First-principles data

Compound; System; Theory; Remark; Sr 3d5/2 binding energy (referenced to the vacuum level of the adsorbate-free surface, calibrated to one measured line) [eV]
SiO2(101) (α-cristobalite, single SiOH: 4.9 nm⁻²); "Sr atom (in C10H15Sr; bonded to 5 C, and to 4 O of the surface) of reacted Sr(C5Me5)2 (split into C10H15Sr (on O) and C10H16 (with H from the slab, with no bond to the surface)), adsorbate coverage of 0.61 per nm²"; HSE06 ΔSCF on r2SCAN+rVV10 geometries; "its lab check passed, but had no case like this; its calibration, in a metal, may not carry over; other products may be lower"; 138.56